Compound, Case, Method, Remark, Result
GaN (0001) face covered with adsorbed hydrogen, "reaction NH3(g) + H* → NH2* + H2(g) (exchange with a surface group; the molecule's H atom bonds to the surface group's H atom, and the rest of the molecule stays on the surface) at a surface Ga atom, 0.75 ML H coverage, 1.05 nm² surface cell", r2SCAN+rVV10, not checked against measurements, "forward reaction barrier from the adsorbed state 1.74 eV; ΔETS with reactants at infinite separation as reference -0.26 eV; Ea,rev (from adsorbed products) 0.41 eV"
"clean Si0.25Ge0.75(001)-2×1, strained to the lattice of Si (−3.0%)", "reaction AsH3(g) → AsH2* + H* (dissociative adsorption) at the two atoms of one dimer (bare Si and bare Si), 2.36 nm² cell", RPBE//r2SCAN+rVV10, r2SCAN+rVV10 missed its lab check on barriers; one random arrangement of the alloy, forward reaction barrier from the adsorbed state 0.54 eV; ΔETS with reactants at infinite separation as reference 0.24 eV; barrier for the reverse reaction 1.94 eV
"silicon (100) surface, 2×1 dimer reconstruction, with one hydrogen atom on each dimer atom", "reaction Si-H* + TiBr4 → Si-Br* + TiHBr3, surface cell area 1.18 nm²", optB88-vdW//r2SCAN+rVV10, r2SCAN+rVV10 missed its lab check on barriers, transition-state energy relative to the adsorbed state 1.07 eV; ΔE‡ relative to the separated reactants 0.54 eV
α-cristobalite SiO2(101) with 4.9 NH2 per nm², "reaction N-H* + SiCl4 → N-SiCl3* + HCl (first ligand exchange), 1.63 nm² cell", r2SCAN+rVV10, "this method missed its lab check on barriers; the surface is metastable, as it has a lower form", "barrier height ΔE‡ referenced to the adsorbed reactant state 0.28 eV; saddle-point energy relative to the reactant asymptote -0.14 eV; activation barrier for the reverse reaction, starting from the adsorbed products 0.18 eV; maximum rise in energy from any state to a later one on the full reaction and desorption profile 0.33 eV"
clean Ru(0001), "reaction Si(nBu)(OH)3 → C4H11O3Si* + H* (by O-H scission; Si(nBu)(OH)3 = butyltrihydroxysilane), surface cell area 1.01 nm²", r2SCAN+rVV10, this method missed its lab check on barriers, transition-state energy relative to the adsorbed state 0.48 eV; ΔE‡ relative to the separated reactants -1.22 eV
Cl/Si(001)-(2×1), "reaction H2(g) + Cl* → H* + HCl(g) (exchange with a surface group; the two bonds swap partners) at a surface Ge atom next to Si, 2.36 nm² supercell", rev-vdW-DF2//r2SCAN+rVV10, not checked against measurements; other bonds change too, "forward reaction barrier from the adsorbed state 1.63 eV; ΔETS with reactants at infinite separation as reference 1.59 eV; Ea,rev (from adsorbed products) 1.17 eV"
β-Si3N4(0001) with 6.0 NH2 and 6.0 NH per nm², "reaction N-H* + SiH4 → N-SiH3* + H2 (first ligand exchange), 1.50 nm² cell", ωB97M-V//r2SCAN+rVV10, r2SCAN+rVV10 missed its lab check on barriers, "forward reaction barrier from the adsorbed state 1.63 eV; ΔETS with reactants at infinite separation as reference 1.36 eV; Ea,rev (from adsorbed products) 2.00 eV; maximum uphill energy along the full pathway through desorption, from any state to any later one 1.63 eV"
4H-SiC(000-1) with single-bilayer steps and hydrogen passivation everywhere but the reaction site, "reaction SiH3* + H* → SiH2* + H2(g) (elimination from an adsorbed fragment; the group's H leaves with the other site's H, and its Si atom bonds to that site) at an atom of a step's edge and a top atom bonded to it (Si-SiH3 and C-H), 2.62 nm² supercell", RPBE//r2SCAN+rVV10, not checked against measurements, "activation energy barrier (Ea) 3.62 eV; Ea,rev (from adsorbed products) 1.79 eV"
bare TiN(100), "reaction Ru(chd)(CO)3 → C9H7O3Ru* + H* (by C-H scission, on the surface's metal atoms; Ru(chd)(CO)3 = tricarbonyl(1,3-cyclohexadiene)ruthenium) at a full inhibitor layer of acetylacetone (enol) (bound by Hacac → C5H7O2* + ½ H2; 3.4 per nm²), less one molecule per cell,, 1.78 nm² cell", optB88-vdW//r2SCAN+rVV10, "not checked against measurements; from a constrained structure, not a true saddle; its electronic state is in doubt", transition-state energy relative to the adsorbed state 2.19 eV
"(0001)-oriented α-Al2O3 with a hydroxylated surface, 15.3 bridge-bonded OH per nm²", "reaction O-H* + O-MoF5* → (O)2MoF4* + HF (later ligand exchange; following O-H* + MoF6 → O-MoF5* + HF; the grafted Mo is bonded to one O of the surface), 1.37 nm² supercell", rev-vdW-DF2//r2SCAN+rVV10, r2SCAN+rVV10 missed its lab check on barriers; a higher saddle may lie on the way; a lower path may exist, "activation energy barrier (Ea) 1.46 eV; Ea,rev (from adsorbed products) 0.99 eV"
clean Ge-terminated Si(001)-(2×1), "reaction Ga (adatom) + Ge (top layer) → Ga (top layer) + Ge (adatom) (an adatom's exchange into the top layer), 2.36 nm² supercell", rev-vdW-DF2//r2SCAN+rVV10, not checked against measurements, activation energy barrier (Ea) 0.77 eV; barrier for the reverse reaction 0.38 eV
amorphous MoO3 with 4.1 OH/nm² (model of the native oxide on Mo), "reaction C3H9Si* + H2 → C3H10Si + H* at a full inhibitor layer of (dimethylamino)trimethylsilane (bound by SiMe3(NMe2) + H* → SiC3H9* + C2H7N; 2.7 per nm²), surface cell area 1.46 nm²", r2SCAN+rVV10, this method missed its lab check on layers' densities and losses; one patch of a glass that a learned potential made, "transition-state energy relative to the adsorbed state 2.38 eV; ΔE‡ relative to the separated reactants 2.38 eV; reaction energy from the separated reactants to the adsorbed products 1.09 eV; E(separated products) − E(separated reactants) 1.60 eV; reaction energy from the separated reactants to the separated products, with the surface annealed 1.14 eV; desorption energy E_des of the gas-phase product 0.51 eV"
amorphous Ta2O5 surface with an OH density of 4.7 nm⁻², "reaction O-H* + HfCp2Cl2 → O-Hf(C5H5)Cl2* + CpH (HfCp2Cl2 = dichlorobis(cyclopentadienyl)hafnium), surface cell area 1.27 nm²", rev-vdW-DF2//r2SCAN+rVV10, r2SCAN+rVV10 missed its lab check on barriers; one patch of a glass that a learned potential made; the slab has a lower form, transition-state energy relative to the adsorbed state 1.01 eV; ΔE‡ relative to the separated reactants -0.26 eV
amorphous HfO2 with 6.7 OH per nm², "reaction O-H* + HfCl4 → O-HfCl3* + HCl (first ligand exchange), 1.19 nm² cell", ωB97M-V//r2SCAN+rVV10, r2SCAN+rVV10 missed its lab check on barriers; one patch of a glass that a learned potential made, "forward reaction barrier from the adsorbed state 1.32 eV; ΔETS with reactants at infinite separation as reference -1.69 eV; Ea,rev (from adsorbed products) 0.22 eV; maximum uphill energy along the full pathway through desorption, from any state to any later one 1.36 eV"
bare Mo(110), "reaction WCl4* → WCl3* + Cl* (further dissociation; following WCl5 → WCl4* + Cl*; the grafted W is bonded to four Mo of the surface), 1.12 nm² cell", rev-vdW-DF2//r2SCAN+rVV10, not checked against measurements, activation energy barrier (Ea) 0.16 eV
(111)-oriented germanium in which every top surface atom carries one H atom, "etch step (*Ge)3GeH + HCl(g) → (*Ge)2GeHCl + *GeH (HCl breaking the Ge-Ge back bond), cell area 1.25 nm²", HSE06-D3(BJ)//r2SCAN+rVV10 with a ωB97M-V cluster correction, r2SCAN+rVV10 missed its lab check on barriers, ΔE‡ relative to the adsorbed reactants 1.99 eV; saddle-point energy relative to the separated-reactant asymptote 1.85 eV; reverse activation barrier 1.52 eV; overall activation barrier ΔE‡ (largest uphill difference between any state and a subsequent one) 1.99 eV
"amorphous Si2N2O with 1.7 NH2, 3.4 OH and 3.4 NH per nm²", "reaction O-H* + Si2H6 → O-SiH2(SiH3)* + H2, 1.18 nm² cell", optB88-vdW//r2SCAN+rVV10, r2SCAN+rVV10 missed its lab check on barriers; its edge-sharing tetrahedra may be unusually reactive; one patch of a glass that a learned potential made; the slab has a lower form, transition-state energy relative to the adsorbed state 1.46 eV; ΔE‡ relative to the separated reactants 0.88 eV